Rb2NaHgF6 [Fm-3m] was studied in GGA-PBEsol, where its lowest optical phonon at the zone centre (negative if imaginary) equals -45.24 cm⁻¹. Within N12, PtAgZn2 [Fm-3m] is found to have a lowest optical phonon at the zone centre (negative if imaginary) of 107.0 cm⁻¹.